HSE06 ΔSCF on r²SCAN+rVV10 geometries gives an O atom (in ClMoO2; bonded to Mo, and to Hf of the surface) of the adsorbed product of the step O-H* + MoO2Cl2 → O-MoO2Cl* + HCl on monoclinic HfO$_2$(001) hydroxylated to 7.6 bridged OH groups/nm² (coverage = 0.95/nm2) (remark: its lab check passed, but had no case like this; the product may have lower forms) a core-level O 1s binding energy (from the vacuum level of the adsorbate-free surface, calibrated to one measured line) of 536.12 eV and a core-level O 1s binding-energy shift (relative to the substrate's own line) of 0.81 eV.
ωB97X-D3(BJ) gives gaseous ZnEt(NHMe)⁻ (doublet, anion of: ethyl(methylamido)zinc) (remark: the ion is at best metastable) a Hirshfeld charge on the Zn atom of -0.08 e, a Hirshfeld charge on the ethyl ligand of -0.45 e, a Hirshfeld charge on the methylamido ligand of -0.48 e, a Hirshfeld spin population on the Zn atom of 0.77, a Hirshfeld spin population on the ethyl ligand of 0.15 and a Hirshfeld spin population on the methylamido ligand of 0.09.
r²SCAN on r²SCAN+rVV10 geometries predicts that an O atom (bonded to C; one of 2 alike) of intact adsorbed CoCp(CO)2 on clean NiSi(010) (Pnma setting, b the shortest axis) (coverage = 0.89/nm2) (remark: the thin slab distorts; the surface is metastable, as it has a lower form; partly dissociated, with a bond stretched by over 18%; a bond of the surface opens) has a Bader charge of O (ground state) of -1.14 e, a Bader charge of O (with the core hole, counting its charge) of -0.74 e, an adsorbate's gain of Bader electrons with the core hole (which overstates the charge transfer) of 0.93 and a range of the initial-state O 1s shifts over the like atoms (highest less lowest) of 0.29 eV.
hybrid DFT (HSE06) gives a regular Si-Si bond near the interface of SiO2 on Si0.75Ge0.25(001) strained to Si (1.6 Å into the Si0.75Ge0.25 from interface 1, total charge 0, reaction: Si-Si + NH3 → Si-NH2 + H-Si) (remark: one path at one site in one model; the bonds that change differ from those named; not checked against measurements) an energy of the transition state relative to the neutral site alone and NH3 in the gas of 3.02 eV and an energy of the final state relative to the neutral site alone and NH3 in the gas of 1.33 eV.
PBEsol on HSE06 geometries gives the (N$_\text{C}$–V$_\text{C}$) defect complex in cubic diamond (C) (charge -1, spin 1, about C3v symmetry, nucleus: C with 3 C at 1.49 to 1.50 Å, with the most spin, mean of 3 alike) an isotropic ¹³C hyperfine coupling a of 115 MHz, an axial ¹³C hyperfine coupling b (A∥ = a + 2b) of 25.4 MHz and a net spin on the atom (in its Voronoi cell) of 0.485 electrons.
r²SCAN+rVV10 gives a gain peak (mostly the antisymmetric C-H stretch of CH3 bonded to Si) in the infrared difference spectrum (after less before, reacting groups only, field normal to the surface, 20 cm-1 line width) of the step O-H* + SiMe3(NMe2) → O-SiMe3* + HNMe2 on hydroxylated wurtzite ZnO(0001) (5.6 bridging OH/nm²) (simulation cell of 1.1 nm²) (remark: such values missed their lab check in r2SCAN+rVV10; the slab has an unscreened polarization field; the product may have lower forms) a harmonic wavenumber of 3083 cm-1.
PBEsol on r²SCAN geometries gives Ta migration by the vacancy mechanism in WSi2 (space group I4/mmm) (on W's site, paired with a vacancy of W) (remark: not checked against measurements; a structure wasn't relaxed in its final electronic state; an upper bound; activation energies built on it missed their lab check) a migration barrier (within the (001) plane) of 6.97 eV, a upper bound on the migration barrier (in all three dimensions) of 9.85 eV and a top of the highest hop in which the guest moves (above the lowest guest-vacancy pair) of 6.45 eV.
r²SCAN+rVV10 gives a free-standing (101) film of 6 cation layers cut from tetragonal (P42/nmc) HfO2 (indexed on a 3.6 × 3.6 × 5.2 Å cell, bare, doped with 2 Dy for Hf and 1 O vacancy per 45 Å² cell, dopants in the middle layers) (remark: not checked against measurements; the doped film is only metastable) a mean effective coordination number of Dy of 7.3, a mean bond length of Dy of 2.310 Å, a mean Bader charge of Dy of 2.13 e, a shortest distance from Dy to Dy of 3.52 Å, a shortest distance from Dy to O vacancy of 4.07 Å and a mean change in the bond vectors far from the dopants of 0.13 Å.